Formula & Method & r(Zr···Br) of the scissile bond in the transition structure [Å] & Rigid-slab imaginary frequency at the first-order saddle point, given as a positive number [cm^-1] & Total net Bader charge of the adsorbed species in the TS geometry [e] & ZPE difference between transition state and initial state [eV] \\
\hline
the reaction ZrBr4* → ZrBr3* + Br* on Al-terminated D023-ZrAl3(110) & rev-vdW-DF2 & 5.63 & 25 & -1.44 & -0.01 \\